Relaxed structures from a DFT study of Zr substituting for Hf at the (-111) twin boundary in monoclinic HfO2

They can include metastable forms and reference structures, such as a clean host or a free molecule. Learned potentials proposed many of the starting structures, and made any amorphous part.

A periodic cell (Hf119O240Zr), relaxed in r2SCAN:
360
Lattice="10.2331 -6.5272 0 9.9524 6.5272 0 3.0351 1.2752 31.4417" pbc="T T T"
O 1.633 0.714 0.047
O 8.361 0.714 0.047
O 15.09 0.714 0.047
O 10.002 -2.725 0.273
O 6.498 3.802 0.273
O 13.226 3.802 0.274
Hf 9.931 -4.935 0.53
O 6.252 -0.569 0.475
O 12.981 -0.569 0.476
Hf 6.427 1.592 0.529
Hf 13.155 1.592 0.53
O 9.476 5.958 0.476
Hf 8.26 -1.376 0.74
Hf 14.989 -1.376 0.741
Hf 11.484 5.151 0.742
Hf 5.048 -2.064 1.144
Hf 11.777 -2.065 1.143
Hf 8.272 4.464 1.146
O 6.969 -2.934 1.24
O 13.698 -2.935 1.241
O 10.193 3.593 1.24
Hf 3.248 1.55 1.254
Hf 9.977 1.55 1.255
Hf 16.705 1.55 1.256
O 3.46 -0.611 1.589
O 10.19 -0.61 1.588
O 16.918 -0.61 1.589
O 11.497 -4.084 1.838
O 7.992 2.444 1.839
O 14.721 2.444 1.84
O 8.715 -4.896 2.156
O 5.211 1.63 2.155
O 11.94 1.631 2.155
O 7.985 -0.926 2.799
O 14.714 -0.925 2.801
O 11.208 5.6 2.801
O 5.206 -1.759 3.184
O 11.935 -1.759 3.183
O 8.43 4.769 3.185
O 3.012 1.341 3.425
O 9.741 1.341 3.425
O 16.469 1.341 3.427
Hf 3.191 -0.846 3.713
Hf 9.922 -0.847 3.712
Hf 16.65 -0.846 3.715
O 9.763 -2.886 3.834
O 6.258 3.641 3.833
O 12.988 3.641 3.835
Hf 11.712 -3.804 3.985
Hf 8.208 2.723 3.985
Hf 14.937 2.724 3.987
Hf 8.469 -4.446 4.157
Hf 4.966 2.082 4.154
Hf 11.694 2.082 4.155
O 10.416 -5.332 4.328
O 6.912 1.195 4.329
O 13.641 1.195 4.33
Hf 6.727 -0.839 4.409
Hf 13.455 -0.837 4.41
Hf 9.949 5.691 4.413
O 6.956 -3.03 4.723
O 13.685 -3.029 4.721
O 10.18 3.498 4.722
O 4.733 0.055 4.921
O 11.463 0.056 4.918
O 18.19 0.056 4.923
O 8.649 -0.736 5.303
O 15.378 -0.736 5.307
O 11.872 5.794 5.306
O 11.505 -3.349 5.975
O 8 3.181 5.975
O 14.729 3.18 5.978
O 8.7 -4.168 6.346
O 5.197 2.357 6.343
O 11.927 2.359 6.345
O 6.477 -1.064 6.559
O 13.206 -1.062 6.56
O 9.701 5.465 6.562
Hf 6.714 -3.256 6.873
Hf 13.444 -3.256 6.867
Hf 9.94 3.271 6.868
O 3.021 1.236 6.987
O 9.749 1.236 6.978
O 16.477 1.236 6.983
Hf 4.968 0.343 7.115
Hf 11.699 0.345 7.117
Hf 18.422 0.346 7.126
Hf 1.722 -0.317 7.31
Hf 8.452 -0.317 7.306
Hf 15.179 -0.317 7.311
O 3.67 -1.208 7.439
O 10.399 -1.208 7.437
O 17.128 -1.21 7.443
Hf 10.208 -3.242 7.557
Hf 6.704 3.282 7.556
Hf 13.434 3.283 7.559
O 10.444 -5.436 7.867
O 6.942 1.09 7.864
O 13.675 1.091 7.867
O 8.223 -2.33 8.081
O 14.952 -2.333 8.077
O 11.447 4.196 8.08
O 12.148 -3.148 8.447
O 8.644 3.372 8.448
O 15.373 3.374 8.456
O 4.774 0.76 9.12
O 11.499 0.767 9.111
O 18.217 0.771 9.126
O 1.959 -0.028 9.502
O 8.685 -0.03 9.497
O 15.418 -0.031 9.505
O 9.97 -3.468 9.702
O 6.466 3.059 9.703
O 13.189 3.057 9.703
Hf 6.694 0.857 10.015
Hf 13.437 0.874 10.022
Hf 20.143 0.867 10.013
O 6.507 -1.172 10.106
O 13.241 -1.165 10.098
O 9.73 5.361 10.088
Hf 8.453 -2.053 10.27
Hf 15.186 -2.055 10.269
Hf 11.678 4.473 10.267
Hf 11.944 -2.693 10.437
Hf 8.435 3.835 10.436
Hf 15.162 3.81 10.457
O 13.892 -3.617 10.585
O 10.383 2.917 10.591
O 17.121 2.917 10.6
Hf 3.501 0.871 10.708
Hf 10.227 0.874 10.698
Hf 16.933 0.884 10.734
O 10.41 -1.314 11.001
O 17.141 -1.305 11.002
O 13.635 5.212 10.997
O 11.722 -4.741 11.237
O 8.213 1.785 11.236
O 14.941 1.791 11.249
O 5.442 0.952 11.632
O 12.147 0.951 11.602
O 18.89 0.955 11.625
O 8.214 -1.573 12.266
O 14.952 -1.626 12.266
O 11.433 4.938 12.263
O 12.168 -2.413 12.582
O 8.655 4.111 12.581
O 15.374 4.114 12.607
O 3.241 0.64 12.832
O 9.957 0.639 12.833
O 16.684 0.644 12.864
O 9.973 -3.558 13.178
Hf 10.172 -1.521 13.171
Hf 16.91 -1.514 13.167
O 6.457 2.963 13.189
O 13.16 2.968 13.156
Hf 13.397 5.005 13.161
Hf 11.892 -4.437 13.272
Hf 8.376 2.091 13.272
Hf 15.099 2.119 13.404
Hf 11.89 1.397 13.648
Hf 5.166 1.416 13.685
Hf 18.634 1.409 13.664
O 13.855 0.551 13.848
Hf 6.991 -1.565 13.882
Hf 13.722 -1.553 13.877
O 20.646 0.601 13.944
Hf 10.224 4.963 13.888
O 7.17 0.608 13.978
O 10.146 2.757 14.149
O 16.991 2.798 14.088
O 13.662 -3.782 14.16
O 5.056 -0.699 14.409
O 11.767 -0.696 14.383
O 18.538 -0.685 14.374
O 15.638 -1.301 14.73
O 12.136 5.224 14.731
O 8.888 -1.324 14.754
O 12.044 2.218 15.522
O 18.802 2.227 15.547
O 14.836 2.792 15.474
O 5.331 2.249 15.555
O 11.581 -3.257 15.786
O 8.082 3.287 15.775
O 6.857 -1.93 16.082
O 13.672 -1.903 16.066
O 10.192 4.601 16.085
O 3.524 0.414 16.208
O 10.245 0.366 16.224
O 17.002 0.37 16.203
Hf 16.866 2.424 16.327
Hf 13.605 -4.043 16.372
Hf 10.114 2.449 16.36
Hf 11.718 -1.12 16.529
Hf 18.476 -1.116 16.534
Hf 5.034 -0.956 16.578
Hf 8.431 -0.53 16.74
Zr 15.161 -0.507 16.739
Hf 11.661 5.996 16.731
O 19.919 0.33 16.937
Hf 10.156 -4.127 17.038
O 13.162 0.34 16.958
O 6.441 0.384 17.015
Hf 13.392 2.377 16.981
Hf 6.655 2.46 17.032
O 9.861 -1.937 17.327
O 16.613 -1.924 17.338
O 13.174 4.569 17.252
O 12.069 -5.009 17.567
O 8.559 1.523 17.553
O 15.315 1.55 17.598
O 11.356 2.55 17.943
O 18.074 2.538 17.96
O 4.607 2.583 17.968
O 12.076 -1.693 18.503
O 8.578 4.847 18.508
O 15.312 4.844 18.504
O 8.143 -0.831 18.88
O 14.875 -0.822 18.901
O 11.396 5.667 18.854
O 10.348 -3.916 19.192
O 6.84 2.621 19.19
O 13.565 2.612 19.167
Hf 13.358 4.777 19.437
Hf 10.121 -1.727 19.462
Hf 16.849 -1.718 19.473
O 3.609 0.316 19.484
O 10.325 0.321 19.505
O 17.057 0.323 19.525
Hf 11.872 -5.335 19.698
Hf 8.355 1.199 19.699
Hf 15.084 1.208 19.708
Hf 4.866 1.882 19.896
Hf 11.597 1.88 19.885
Hf 18.325 1.881 19.896
O 13.136 -3.786 20.108
Hf 6.629 -1.744 20.119
Hf 13.353 -1.743 20.115
O 9.637 2.745 20.088
O 16.367 2.75 20.116
Hf 9.857 4.78 20.11
O 6.387 0.442 20.429
O 13.114 0.444 20.432
O 19.856 0.431 20.419
O 8.608 -2.623 20.667
O 15.332 -2.626 20.67
O 11.834 3.897 20.66
O 11.415 -1.795 21.026
O 18.151 -1.804 21.027
O 14.633 4.726 21.017
O 8.574 0.715 21.684
O 15.301 0.712 21.695
O 11.803 7.231 21.684
O 4.642 1.573 22.062
O 11.369 1.574 22.061
O 18.105 1.57 22.065
O 6.859 -1.531 22.277
O 13.589 -1.531 22.278
O 10.09 4.994 22.275
Hf 6.627 0.659 22.581
Hf 13.354 0.657 22.583
Hf 20.087 0.653 22.578
O 10.328 -3.83 22.661
O 6.82 2.7 22.665
O 13.55 2.699 22.661
Hf 8.371 -2.938 22.848
Hf 15.098 -2.935 22.85
Hf 11.595 3.589 22.846
Hf 11.622 -2.285 23.014
Hf 8.12 4.242 23.015
Hf 14.845 4.243 23.01
O 9.666 -1.393 23.194
O 16.396 -1.393 23.196
O 12.892 5.133 23.196
Hf 3.134 0.648 23.277
Hf 9.862 0.65 23.276
Hf 16.59 0.65 23.278
O 13.13 -3.691 23.581
O 9.626 2.837 23.581
O 16.355 2.838 23.58
O 5.117 -0.265 23.792
O 11.844 -0.266 23.794
O 18.577 -0.268 23.793
O 7.915 0.592 24.167
O 14.642 0.594 24.171
O 21.372 0.591 24.166
O 15.304 -3.418 24.837
O 11.8 3.108 24.834
O 18.529 3.11 24.835
O 11.385 -2.593 25.193
O 7.881 3.934 25.195
O 14.61 3.934 25.191
O 3.37 0.868 25.427
O 10.098 0.868 25.427
O 16.829 0.868 25.428
Hf 13.366 -3.476 25.747
Hf 9.861 3.051 25.747
Hf 16.59 3.051 25.746
O 6.852 -1.438 25.759
O 13.58 -1.438 25.76
O 10.076 5.089 25.759
Hf 11.62 -0.572 25.965
Hf 18.349 -0.572 25.965
Hf 14.844 5.954 25.964
Hf 8.129 0.11 26.155
Hf 14.858 0.109 26.157
Hf 11.353 6.636 26.155
O 6.16 0.988 26.342
O 12.888 0.988 26.345
O 19.617 0.988 26.342
Hf 9.87 -3.491 26.404
Hf 6.366 3.036 26.404
Hf 13.094 3.035 26.402
O 9.645 -1.304 26.675
O 16.374 -1.304 26.675
O 12.87 5.222 26.674
O 11.843 -4.387 26.977
O 8.339 2.14 26.978
O 15.067 2.14 26.977
O 14.638 -3.537 27.356
O 11.134 2.99 27.355
O 17.862 2.99 27.355
O 11.867 -1.242 27.9
O 18.596 -1.241 27.9
O 15.092 5.286 27.9
O 7.917 -0.209 28.294
O 14.646 -0.209 28.295
O 11.141 6.319 28.294
O 10.11 -3.283 28.536
O 6.606 3.244 28.536
O 13.335 3.244 28.535
Hf 9.83 -1.099 28.836
Hf 16.559 -1.099 28.837
Hf 13.055 5.428 28.836
O 3.308 0.969 28.924
O 10.037 0.969 28.923
O 16.765 0.969 28.923
Hf 8.046 1.831 29.12
Hf 14.774 1.831 29.12
Hf 21.503 1.831 29.12
Hf 4.745 2.422 29.332
Hf 11.473 2.422 29.33
Hf 18.202 2.422 29.331
Hf 13.096 -1.143 29.497
Hf 9.592 5.384 29.497
Hf 16.32 5.384 29.497
O 6.216 0.93 29.65
O 12.944 0.93 29.65
O 19.673 0.93 29.649
O 13.023 -3.301 29.783
O 9.518 3.226 29.782
O 16.247 3.226 29.782
O 8.393 -1.948 30.094
O 15.122 -1.947 30.096
O 11.617 4.579 30.093
O 11.148 -0.941 30.322
O 17.877 -0.94 30.323
O 14.372 5.587 30.323
O 7.553 2.615 31.129
O 14.282 2.615 31.13
O 21.01 2.615 31.13

A periodic cell (Hf119O240Zr), relaxed in r2SCAN:
360
Lattice="10.2331 -6.5272 0 9.9524 6.5272 0 3.0351 1.2752 31.4417" pbc="T T T"
O 1.627 0.709 0.062
O 8.355 0.709 0.062
O 15.083 0.708 0.062
O 9.997 -2.73 0.288
O 6.492 3.796 0.289
O 13.22 3.796 0.289
Hf 9.926 -4.94 0.545
O 6.247 -0.574 0.49
O 12.974 -0.575 0.49
Hf 6.421 1.587 0.545
Hf 13.149 1.587 0.546
O 9.47 5.953 0.49
Hf 8.255 -1.381 0.757
Hf 14.982 -1.382 0.756
Hf 11.478 5.146 0.756
Hf 5.043 -2.07 1.158
Hf 11.77 -2.069 1.161
Hf 8.266 4.457 1.159
O 6.964 -2.94 1.256
O 13.692 -2.94 1.256
Hf 3.242 1.545 1.27
Hf 9.971 1.545 1.27
Hf 16.699 1.545 1.27
O 10.187 3.588 1.256
O 3.456 -0.616 1.603
O 10.184 -0.616 1.604
O 16.911 -0.616 1.604
O 11.491 -4.089 1.854
O 7.987 2.438 1.855
O 14.715 2.438 1.853
O 8.71 -4.903 2.17
O 5.205 1.626 2.17
O 11.933 1.625 2.171
O 7.979 -0.93 2.816
O 14.707 -0.931 2.816
O 11.203 5.596 2.814
O 5.201 -1.764 3.198
O 11.929 -1.763 3.2
O 8.424 4.764 3.199
O 3.007 1.336 3.441
O 9.735 1.336 3.442
O 16.464 1.336 3.441
Hf 3.188 -0.851 3.727
Hf 9.916 -0.851 3.73
Hf 16.643 -0.851 3.728
O 9.757 -2.891 3.848
O 6.253 3.637 3.849
O 12.981 3.636 3.848
Hf 11.707 -3.809 4.001
Hf 8.203 2.719 4.001
Hf 14.931 2.719 4
Hf 8.465 -4.45 4.169
Hf 4.96 2.077 4.17
Hf 11.688 2.077 4.172
O 10.411 -5.337 4.345
O 6.907 1.191 4.345
O 13.635 1.191 4.345
Hf 6.721 -0.842 4.425
Hf 13.448 -0.841 4.428
Hf 9.945 5.684 4.424
O 6.951 -3.034 4.736
O 13.679 -3.034 4.737
O 10.174 3.493 4.737
O 4.729 0.051 4.933
O 11.456 0.052 4.938
O 18.185 0.051 4.935
O 8.644 -0.741 5.322
O 15.371 -0.739 5.321
O 11.868 5.785 5.319
O 11.499 -3.349 5.99
O 7.996 3.176 5.992
O 14.723 3.176 5.989
O 8.696 -4.173 6.358
O 5.193 2.355 6.359
O 11.919 2.356 6.361
O 6.473 -1.066 6.575
O 13.2 -1.066 6.577
O 9.696 5.46 6.574
Hf 6.711 -3.259 6.882
Hf 13.439 -3.26 6.883
Hf 9.933 3.267 6.887
O 3.015 1.232 6.991
O 9.743 1.232 6.998
O 16.472 1.232 6.999
Hf 4.965 0.342 7.131
Hf 11.689 0.343 7.139
Hf 18.421 0.34 7.129
Hf 1.718 -0.32 7.321
Hf 8.446 -0.321 7.327
Hf 15.173 -0.32 7.324
O 3.665 -1.211 7.454
O 10.395 -1.213 7.459
O 17.122 -1.212 7.453
Hf 10.203 -3.249 7.572
Hf 6.7 3.28 7.574
Hf 13.427 3.281 7.571
O 10.441 -5.441 7.879
O 6.942 1.088 7.882
O 13.663 1.088 7.88
O 8.219 -2.337 8.094
O 14.947 -2.334 8.095
O 11.442 4.194 8.095
O 12.144 -3.161 8.463
O 8.639 3.372 8.47
O 15.368 3.373 8.462
O 4.765 0.768 9.125
O 11.484 0.768 9.14
O 18.226 0.759 9.133
O 1.952 -0.032 9.512
O 8.686 -0.036 9.519
O 15.41 -0.03 9.516
O 9.965 -3.471 9.719
O 6.455 3.055 9.717
O 13.189 3.057 9.716
Hf 6.702 0.871 10.036
Hf 13.41 0.865 10.027
Hf 20.146 0.854 10.029
O 6.507 -1.168 10.112
O 13.229 -1.168 10.101
O 9.726 5.353 10.118
Hf 8.453 -2.057 10.286
Hf 15.177 -2.056 10.282
Hf 11.672 4.472 10.284
Hf 11.934 -2.695 10.452
Hf 8.428 3.808 10.47
Hf 15.163 3.832 10.451
O 13.882 -3.612 10.61
O 10.388 2.915 10.615
O 17.111 2.908 10.601
Hf 3.494 0.872 10.714
Hf 10.202 0.881 10.746
Hf 16.953 0.869 10.722
O 10.405 -1.309 11.02
O 17.133 -1.317 11.01
O 13.629 5.212 11.015
O 11.713 -4.744 11.251
O 8.21 1.789 11.253
O 14.941 1.783 11.25
O 5.414 0.948 11.618
O 18.894 0.95 11.646
O 12.16 0.954 11.639
O 8.215 -1.626 12.286
O 14.93 -1.585 12.277
O 11.434 4.95 12.281
O 12.153 -2.418 12.597
O 8.64 4.121 12.618
O 15.387 4.111 12.596
O 3.224 0.636 12.848
O 16.694 0.639 12.847
O 9.962 0.637 12.874
O 9.955 -3.564 13.206
Hf 10.174 -1.516 13.187
Hf 16.896 -1.521 13.175
O 6.415 2.971 13.17
O 13.192 2.967 13.196
Hf 13.392 5.003 13.186
Hf 11.874 -4.437 13.286
Hf 15.11 2.088 13.285
Zr 8.364 2.117 13.423
Hf 5.151 1.396 13.665
Hf 11.902 1.406 13.68
Hf 18.618 1.412 13.701
Hf 6.988 -1.56 13.9
Hf 13.724 -1.566 13.905
O 7.114 0.554 13.874
Hf 10.213 4.962 13.898
O 13.91 0.599 13.959
O 20.622 0.606 13.99
O 10.257 2.797 14.11
O 13.642 -3.773 14.165
O 16.878 2.745 14.177
O 5.035 -0.704 14.4
O 11.803 -0.688 14.393
O 18.509 -0.698 14.422
O 15.634 -1.304 14.746
O 8.899 -1.289 14.752
O 12.11 5.205 14.767
O 5.309 2.217 15.539
O 8.1 2.856 15.522
O 12.064 2.221 15.565
O 18.78 2.247 15.569
O 11.579 -3.245 15.794
O 14.801 3.27 15.807
O 6.95 -1.913 16.097
O 13.689 -1.93 16.101
O 10.09 4.595 16.099
O 3.513 0.362 16.242
O 10.259 0.365 16.224
O 16.978 0.404 16.227
Hf 13.61 -4.082 16.377
Hf 10.13 2.42 16.352
Hf 16.824 2.476 16.39
Hf 4.987 -1.125 16.546
Hf 11.737 -1.119 16.549
Hf 18.482 -0.982 16.585
Hf 15.159 -0.536 16.748
Hf 8.427 -0.52 16.763
Hf 11.648 5.993 16.756
Hf 10.15 -4.078 17.048
O 6.439 0.331 16.957
O 13.182 0.326 16.955
O 19.887 0.372 17.02
Hf 6.656 2.372 16.998
Hf 13.373 2.397 17.053
O 16.662 -1.962 17.275
O 9.868 -1.928 17.35
O 13.078 4.585 17.344
O 12.054 -5.011 17.569
O 8.575 1.529 17.608
O 15.286 1.512 17.584
O 4.62 2.542 17.961
O 11.337 2.537 17.979
O 18.058 2.571 17.985
O 12.072 -1.688 18.523
O 8.576 4.833 18.518
O 15.292 4.833 18.52
O 14.89 -0.863 18.873
O 8.136 -0.832 18.902
O 11.359 5.691 18.896
O 10.337 -3.913 19.206
O 6.831 2.605 19.183
O 13.564 2.606 19.208
Hf 16.853 -1.755 19.453
Hf 10.112 -1.726 19.486
O 3.588 0.316 19.522
O 10.32 0.316 19.54
O 17.057 0.309 19.505
Hf 13.336 4.795 19.478
Hf 11.852 -5.334 19.715
Hf 8.348 1.2 19.722
Hf 15.087 1.186 19.714
Hf 4.861 1.874 19.902
Hf 11.588 1.874 19.913
Hf 18.315 1.875 19.912
O 13.134 -3.788 20.105
Hf 13.353 -1.753 20.126
Hf 6.617 -1.749 20.129
O 9.629 2.742 20.13
O 16.352 2.736 20.122
Hf 9.845 4.777 20.133
O 6.379 0.436 20.446
O 13.118 0.425 20.437
O 19.836 0.435 20.445
O 8.595 -2.63 20.684
O 15.331 -2.637 20.675
O 11.823 3.897 20.683
O 11.414 -1.809 21.042
O 18.13 -1.808 21.032
O 14.632 4.726 21.041
O 8.565 0.702 21.709
O 15.3 0.698 21.7
O 11.79 7.235 21.701
O 4.634 1.567 22.077
O 11.368 1.564 22.081
O 18.091 1.568 22.078
O 6.853 -1.537 22.293
O 13.587 -1.54 22.29
O 10.076 4.99 22.293
Hf 13.351 0.647 22.594
Hf 6.619 0.65 22.598
Hf 20.076 0.653 22.597
O 10.317 -3.833 22.678
O 6.815 2.692 22.675
O 13.544 2.691 22.676
Hf 8.362 -2.941 22.865
Hf 15.093 -2.944 22.861
Hf 11.587 3.583 22.864
Hf 11.617 -2.292 23.03
Hf 8.11 4.236 23.026
Hf 14.839 4.236 23.029
O 9.66 -1.399 23.213
O 16.389 -1.4 23.212
O 12.882 5.128 23.21
Hf 3.126 0.643 23.291
Hf 9.854 0.643 23.293
Hf 16.584 0.642 23.293
O 13.124 -3.697 23.596
O 9.619 2.831 23.595
O 16.347 2.83 23.597
O 5.109 -0.272 23.809
O 11.842 -0.274 23.808
O 18.566 -0.272 23.807
O 7.907 0.588 24.186
O 14.636 0.586 24.182
O 21.365 0.587 24.183
O 15.298 -3.426 24.849
O 11.793 3.103 24.851
O 18.521 3.102 24.852
O 11.38 -2.6 25.209
O 7.875 3.928 25.207
O 14.602 3.928 25.209
O 3.363 0.862 25.442
O 10.093 0.861 25.443
O 16.82 0.861 25.443
Hf 13.359 -3.483 25.762
O 6.845 -1.445 25.775
O 13.574 -1.445 25.774
Hf 9.854 3.045 25.761
Hf 16.583 3.045 25.763
O 10.069 5.083 25.774
Hf 11.614 -0.579 25.98
Hf 18.342 -0.579 25.979
Hf 14.837 5.949 25.98
Hf 8.123 0.103 26.172
Hf 14.851 0.103 26.171
Hf 11.346 6.63 26.171
Hf 9.863 -3.498 26.419
O 6.153 0.981 26.36
O 12.882 0.981 26.358
O 19.61 0.981 26.358
Hf 6.359 3.029 26.417
Hf 13.087 3.029 26.419
O 9.639 -1.311 26.69
O 16.368 -1.311 26.689
O 12.863 5.217 26.69
O 11.837 -4.394 26.993
O 8.332 2.134 26.992
O 15.061 2.134 26.993
O 14.632 -3.543 27.37
O 11.127 2.984 27.371
O 17.855 2.984 27.372
O 11.862 -1.248 27.915
O 18.59 -1.248 27.915
O 15.085 5.279 27.915
O 7.911 -0.215 28.31
O 14.64 -0.215 28.309
O 11.134 6.312 28.309
O 10.104 -3.29 28.552
O 6.6 3.237 28.55
O 13.328 3.237 28.551
Hf 9.824 -1.105 28.852
Hf 16.553 -1.105 28.851
O 3.302 0.963 28.939
O 10.031 0.963 28.939
O 16.759 0.963 28.939
Hf 13.048 5.422 28.852
Hf 8.04 1.825 29.135
Hf 14.769 1.825 29.135
Hf 21.497 1.825 29.135
Hf 4.739 2.416 29.346
Hf 11.467 2.416 29.346
Hf 18.195 2.416 29.347
Hf 13.091 -1.149 29.512
Hf 9.586 5.378 29.512
Hf 16.314 5.378 29.512
O 6.21 0.924 29.665
O 12.939 0.924 29.665
O 19.667 0.924 29.665
O 13.016 -3.307 29.797
O 9.512 3.22 29.797
O 16.241 3.22 29.798
O 8.387 -1.953 30.112
O 15.116 -1.955 30.108
O 11.611 4.574 30.11
O 11.142 -0.947 30.338
O 17.87 -0.947 30.338
O 14.366 5.58 30.338
O 7.547 2.609 31.145
O 14.275 2.609 31.145
O 21.004 2.609 31.144
